Computed values

Calculations on the reaction O-HfCl3* + H2O + H2O → O-HfCl2(OH)* + HCl + H2O (co-reactant's ligand exchange; following O-H* + HfCl4 → O-HfCl3* + HCl; the grafted Hf is bonded to one O and one OH of the surface) on hydroxylated α-cristobalite SiO2(101) with 4.9 single silanols per nm² (A = 1.63 nm² per surface cell) with RPBE//r²SCAN+rVV10 (remark: not checked against measurements) yield an E_ads of both co-adsorbed molecules before reaction (negative if bound) of -0.86 eV, an E_rxn (separated products vs. separated reactants) of 0.23 eV, a reaction energy from separated reactants to adsorbed products, before desorption of -0.05 eV and a total desorption energy for the two gaseous byproducts of 0.28 eV.
Calculations on tricarbonyl(cycloheptatriene)molybdenum adsorbed on a full inhibitor layer of (dimethylamino)trimethylsilane (bound by SiMe3(NMe2) + H* → SiC3H9* + C2H7N; 2.7 per nm²), less one molecule per cell, on amorphous Al2O3 film surface with an areal OH density of 7.2/nm² (A = 1.11 nm² per cell) with r²SCAN+rVV10 (remark: one patch of a glass that a learned potential made; the slab has a lower form) yield a shortest oxygen–aluminum distance, from the molecule to the surface of 2.08 angstrom, a height of the precursor Mo atom above the topmost heavy atom of the undisturbed layer of -0.2 angstrom and a Q_Bader(adsorbate) of -0.02 e.
With rev-vdW-DF2 on r²SCAN+rVV10 geometries, we obtain for one rhodium atom on an unsupported, defect-free monolayer of 1T-PtS2 (remark: the same calculation in r2SCAN+rVV10 missed its lab check) a binding energy at the most stable site, relative to the free atom (positive = bound) of 3.58 eV.
Calculations on Hf0.5Zr0.5O2 in the tetragonal P42/nmc structure with Fe replacing 12.5% of the cations, charge-balanced by vacancies on 3.12% of the O sites (fully relaxed, single Hf14Zr14Fe4O62 SQS) with DFT (PBEsol) (remark: not checked against measurements; the tetragonal cell is distorted, and is tetragonal only on average) yield a computed electronic band gap (counting any defect levels) of 0.72 eV.
Calculations on a Pt substitutional (PtSi) in c-Si with r²SCAN with HSE06 band edges (remark: not converged with the cell's size; unreliable, as a larger cell changes the relaxation energy greatly) yield a mean phonon energy ħω for electron capture at q = +1 of 34 meV.
Calculations on a Zn atom (bonded to 4 O; to 5 O without the defect; 3.45 Å from the defect) at interstitial H (charge -1; as H on metal; nearest metals Zn at 1.7 Å, Zn at 1.7 Å, Ga at 3.3 Å, Zn at 3.5 Å and In at 3.7 Å) in amorphous InGaZnO4 of low density (5.53 g/cm³) with LAK on r²SCAN geometries (remark: such values missed their lab check; a learned potential made the glass; usually not the lowest form at this charge) yield a ⁶⁷Zn C_Q of -23.9 MHz.
With scalar-relativistic ωB97M-V, we obtain for the Tc–Ba pair (neutral atoms, isolated) (ΔE = E_pair − ΣE_atom, lowest electronic state identified) (remark: not checked against measurements) an interaction energy at a separation of 0.8 Å of 657.1 eV, an interaction energy at a separation of 0.9 Å of 417.5 eV, an interaction energy at a separation of 1 Å of 268.2 eV, an interaction energy at a separation of 1.1 Å of 171.1 eV, an interaction energy at a separation of 1.2 Å of 109.9 eV and an interaction energy at a separation of 1.3 Å of 70.37 eV.
With r2SCAN meta-GGA, we obtain for Si on In's site in bixbyite In2O3 in Ia-3 (charge +1, S6 symmetry, local vibrational mode: the 2nd highest of 3 found about its light atoms, in a phonon gap) (remark: its lab check passed, but had no case like this; further local modes may be missing; may lie within the host's longitudinal optical band) an isotopic shift Δν in the harmonic approximation (³⁰Si relative to ²⁸Si at the Si atom of the defect) of -1.0 cm^-1.
With RPBE//rev-vdW-DF2, we obtain for the reaction MoCl5* + SiH3* → MoCl4* + SiH3Cl* on Si-terminated Mo3Si(110) (remark: close to its periodic image, so may depend on the cell's size) a reaction barrier referenced to the separately adsorbed reactants of 1.21 eV.
With RPBE//r²SCAN+rVV10, we obtain for the reaction H* + H* → H2(g) (recombinative desorption) at the two atoms of one dimer (Ge-H and Ge-H) on otherwise clean Si(001)-2×1, with its top two layers of Ge (A = 2.36 nm² per surface cell) (remark: r2SCAN+rVV10 missed its lab check on barriers; a higher saddle may lie on the way; other bonds change too; the surface rearranged as it relaxed) a barrier height of 1.76 eV and a barrier for the back reaction of the adsorbed products of 1.06 eV.
Calculations on random substitution of tantalum by phosphorus in Ta in Im-3m (concentration of 3.0 per 100 host sites) with DFT (PBEsol) yield a density of 16.8 g/cm3 and a ΔV/V0 vs. the defect-free crystal with equal site count (uncertainty ≥ 0.5 percentage points) of -0.8 %.
Calculations on the etch step *Si + *NH2 + HCl(g) → *Si-Cl + NH3(g) (HCl turning NH2 into NH3; once the site has reacted with 2 HCl) on pristine β-Si3N4(0001) (simulation cell of 1.50 nm²) with transition-state theory on r²SCAN+rVV10 (remark: not checked against measurements; the products lie above the transition state; the surface is metastable, as it has a lower form) yield a log10(r/s⁻¹) for barrier crossing per vacant site from the gas at 1 Torr and 250 °C of 4.2, a log10(r/s⁻¹) for barrier crossing per vacant site from the gas at 1 Torr and 600 °C of 3.8, a log base 10 of the per-second reaction rate constant of the adsorbed species at 25 °C of 4.0, a log base 10 of the per-second reaction rate constant of the adsorbed species at 250 °C of 7.8 and a log base 10 of the per-second reaction rate constant of the adsorbed species at 600 °C of 9.9.
With r²SCAN-D4//ωB97X-D3(BJ), we obtain for MnI(CO)2⁻ formation through loss of neutral CO in DEA to gaseous MnI(CO)3 (remark: not checked against measurements; the double hybrid and the other functionals disagree; a ground state's spin is unsure) a thermochemical threshold Eth(0 K) of -0.55 eV.
With a mean-field microkinetic model on optB88-vdW//rev-vdW-DF2 (worse than guessing on published processes), we obtain for thermal ALD of TiAl on Al-terminated γ-TiAl(110) from Ti(C6H6)2, then Al(C2H5)3 (doses: 10 Pa for 2 s then 100 Pa for 10 s, with 5 s purges) (remark: this model missed its lab check; the model has no sink for the precursor's carbon, so any that stays limits growth; saturation is unsure, as dense layers rebuild the surface; no growth of TiAl, with solid Al4C3 favoured; that may be false, as this functional puts deposition too far uphill) a net Al growth per cycle at 300 °C of 0.14 atoms/nm², a net Ti growth per cycle at 300 °C of 0.00 atoms/nm², a net Al growth per cycle at 400 °C of 0.35 atoms/nm² and a net Ti growth per cycle at 400 °C of 0.00 atoms/nm².
With harmonic transition-state theory on RPBE//rev-vdW-DF2, we obtain for the reaction chain-C6* → 2 CCC* on Al/Ni-terminated NiAl(110) (chain-C6: a chain of bare carbon atoms) a log10 k_fwd (s⁻¹) at 200 °C of -6.0, a log10 k_fwd (s⁻¹) at 300 °C of -2.9, a log10 k_fwd (s⁻¹) at 400 °C of -0.7 and a 300 °C reverse rate constant per site at unit coverages, log10(k/s⁻¹) of 6.8.
With ωB97M-V/SMD//B3LYP-D4 with 12 explicit outer waters, we obtain for the reaction [Ta(C2O4)(OH)3(H2O)] + C2H2O4 ⇌ [TaO(C2HO4)(C2O4)(H2O)2] + H2O in aqueous solution (ligand, in any protonation state: oxalate) (remark: not checked against measurements, and ωB97M-V/SMD's mean absolute error on binding constants is 1.8 log units) a logarithm of the equilibrium constant (log_10 K) at 25 °C of 4.3 and a standard Gibbs free energy of reaction at 25 °C of -24.5 kJ/mol.
With r2SCAN meta-GGA, we obtain for an O atom (bonded to 2 In and 2 Zn at 1.98 to 2.27 Å) in amorphous In-Ga-Zn oxide (In:Ga:Zn = 5:1:6) (defect-free, quenched sample 3) (remark: such values missed their lab check; a learned potential made the glass; the sign means little, as η is near 1) a ¹⁷O quadrupolar coupling constant C_Q of 2.66 MHz and an asymmetry parameter η of the electric field gradient tensor of 0.91.
Calculations on dissociation of adsorbed AlH3F into AlH3* and F* on Al-terminated Al3Ta(110) with r²SCAN+rVV10//rev-vdW-DF2 (remark: this method puts whole depositions too far uphill) yield a ΔEr (each adsorbed species calculated separately) of 0.06 eV.
With r2SCAN meta-GGA, we obtain for the (311) surface plane of CoSi2 in Fm-3m (fluorite-type structure, 16.0 Å slab, relaxed in the 1×1 cell, cut between atomic planes 0.40 Å apart, with Co outermost on one side and Si on the other) (remark: may be of another magnetic state; r2SCAN probably overstates the clean faces' magnetism) an E_vac − EF (on the side cut with Co outermost) of 5.25 eV and an E_vac − EF (on the side cut with Si outermost) of 4.76 eV.
With ωB97X-D3(BJ), we obtain for gaseous NiPr2 (name: diisopropylaminyl radical) a zero-point energy EZP of 5.247 eV.
With ωB97X-D3(BJ), we obtain for the transition state for Si(CH3)3(OCH3) + SiH(OSiH3)3 → Si(CH3)3(Si(OSiH3)3) + CH3OH in the gas phase (singlet path; second reactant: a molecular model of a hydride; surface modeled: silica) an imag. freq. (abs. value) of 242 cm^-1 and a q_Hirshfeld (first reactant fragment) of 0.20 e.
Calculations on a short-circuited thin-film capacitor of (001)-oriented P4mm PbZr0.5Ti0.5O3 contacted by the VO2 planes of two SrVO3(001) electrodes (17 cation planes thick, ending in PbO, ordered alloy, cubic perovskite SrVO3 strained to fit the film, abrupt single-domain model) with r²SCAN+rVV10 (remark: not checked against measurements; sensitive to spin; a band edge is near the Fermi level in r2SCAN+rVV10, so carriers may spill into the film) yield an electric displacement at the centre of the film of 73.6 μC cm⁻².
With HSE06 on r²SCAN geometries, we obtain for an O atom (bonded to 1 Ga and 3 Zn at 1.85 to 2.03 Å) in amorphous multicomponent oxide with In, Ga and Zn cations in a mole ratio of 1:1:4 (quenched structure 4, no defects) (remark: such values missed their lab check; a learned potential made the glass) a ¹⁷O quadrupolar coupling constant C_Q of -3.37 MHz.
Calculations on interstitial N at a Σ5 (210)[001] symmetric tilt grain boundary in C1-structured NiSi2 (1 solute atom per 1.30 nm²) with RPBE (remark: not checked against measurements; the cut leaves faces that lie above the crystal's plain ones) yield an effect of solute on work of separation, per solute atom, Rice-Wang (positive = cohesion-enhancing, negative = embrittling), without solute rearrangement to other surface sites of 0.03 eV.